| formula | symmetry | case | functional | remark | result | experimental value |
|---|---|---|---|---|---|---|
| trigonal PtPd2 | P-3m1 | (0001) plane strained biaxially by +3% | SCAN | - | atomic volume 15.1 A^3/atom | - |
| tetragonal Cs2AgCl7 | I4/mmm | under uniaxial strain of +0.8% in the [001] direction | DFT (r2SCAN) | - | cell parameter a 7.691 Å; c lattice constant 10.63 Å; crystal density 3.285 g cm⁻³; mean nearest-neighbour (NN) spacing 2.616 Å; distance from chlorine to the closest atom in its first coordination shell 2.295 Å; maximum first-shell Cl–neighbour separation r_max 2.326 Å | - |
| B3 AlP | - | - | HSE06+BSE | - | BSE refractive index at 589 nm 3.100 | refractive index 3 (zincblende, at 500 nm) |
| rhombohedral SrRuHgH6 | R3m | - | AM05 | doubtful | electron effective mass 0.91 mₑ | - |
| triclinic LiAgMgSiSe3Te | P1 | - | MACE-MPA-0 (machine-learned potential) | - | lowest q = 0 optical phonon frequency ν_opt (minus sign if imaginary) 45.54 1/cm | - |
| triclinic WMo2 | P-1 | (010) plane strained biaxially by -3% | DFT (r2SCAN) | - | cell parameter a 2.658 Å; unit-cell parameter b 5.359 Å; c lattice constant 6.664 Å; crystal density 13.66 g cm⁻³; mean nearest-neighbour (NN) spacing 2.658 Å; distance from molybdenum to the closest atom in its first coordination shell 2.658 Å | - |
| triclinic ZnIn3PTe2Se2 | P1 | - | hybrid DFT (HSE06) | - | crystal density 5.265 g cm⁻³; mean nearest-neighbour (NN) spacing 2.548 Å; cell parameter a 5.954 Å; unit-cell parameter b 7.265 Å; c lattice constant 7.440 Å; Te–neighbour distance averaged over the 3 closest atoms 2.788 Å | - |
| monoclinic Ti3Co6NiPt2 | C2/m | - | MACE-MPA-0 (machine-learned potential) | - | Hill-averaged shear modulus GH 111.9 GPa; polycrystalline Young's modulus (Hill) 285.5 GPa; frequency of the highest optical mode at Γ in the computed cell 284.0 1/cm; mixing enthalpy with respect to P4/mmm TiCo2Pt and P4/mmm TiCo2Ni 8.831 meV atom⁻¹; Poisson's ratio (Hill) 0.276; polycrystalline longitudinal sound velocity 5.904 km s⁻¹ | - |
| BaCu2 | Cmmm | - | SOGGA | - | atomic volume 23.1 A^3/atom | - |
| monoclinic Al2GaB2P5 | Cm | - | AM05 | - | atomic volume 16.4 A^3/atom | - |
| BeZn2SeTe2 | P63mc | on the lattice of BeZn2STe2 | PBE0 | - | calculated E_gap 2.56 eV | - |
| trigonal NbTiAl10 | P312 | - | DFT (r2SCAN) | - | atomic volume 16.0 A^3/atom | - |
| trigonal Hf2Nb2CN3 | P-3m1 | - | hybrid DFT (HSE06) | - | B0 298 GPa | - |
| tetragonal Ba2CrNbSO5 | I4mm | - | DFT (LDA) | not the ground state; doubtful: it includes the strain energy of another functional's geometry | E_f -2.77 eV/atom | - |
| rhombohedral Ge2Si2C | R3m | (0001) plane strained biaxially by +2.4% | DFT (r2SCAN) | - | cell parameter a 3.692 Å; c lattice constant 44.71 Å; crystal density 4.029 g cm⁻³; mean nearest-neighbour (NN) spacing 2.156 Å; distance from silicon to the closest atom in its first coordination shell 1.874 Å; maximum first-shell Si–neighbour separation r_max 2.384 Å | - |
| tetragonal Lu2Hf2O5Se2 | I4/mmm | fixed La2Hf2O5Se2 cell | DFT (r2SCAN) | without LO-TO splitting | highest-frequency Γ mode without LO–TO splitting 798 1/cm | - |
| hexagonal Zr3IrRhNiAl3 | P-6 | - | PET-OMat-S (machine-learned potential) | - | B0 143 GPa | - |
| orthorhombic SrZnInAl2 | Imm2 | - | HISS | - | atomic volume 22.6 A^3/atom | - |
| monoclinic Cs5RbCl2Br4 | C2/m | - | HSE12 | - | Hill-averaged shear modulus GH 5.87 GPa; polycrystalline Young's modulus (Hill) 15.12 GPa; frequency of the highest optical mode at Γ in the computed cell 113.5 1/cm; mixing enthalpy with respect to Immm Cs3ClBr2 and Immm Rb3ClBr2 2.964 meV atom⁻¹; Poisson's ratio (Hill) 0.287; polycrystalline longitudinal sound velocity 2.403 km s⁻¹ | - |
| NbIr5 | Cmmm | - | MACE-MPA-0 (machine-learned potential) | - | lowest q = 0 optical phonon frequency ν_opt (minus sign if imaginary) 94.75 1/cm | - |
| hexagonal TiN | P-62m | - | DFT (r2SCAN) | - | electronic DOS in a window of about ±0.2 eV centered on the Fermi energy 0.846 states/eV per atom | - |
| trigonal NbReS3Se | P3m1 | - | DFT (LDA) | - | electronic DOS in a window of about ±0.2 eV centered on the Fermi energy 0.827 states/eV per atom; max. atomic spin moment ms 0.000 Bohr magnetons | - |
| tetragonal NaLiSc2Se4 | I-4 | - | DD-RSH-CAM | - | calculated E_gap 4.30 eV | - |
| monoclinic Cs5K3S2Se2 | Cm | under uniaxial strain of +2.4% in the [100] direction | DFT-PBEsol | - | strain energy 0.913 meV atom⁻¹; applied uniaxial stress (σ > 0 for tension) 0.287 GPa | - |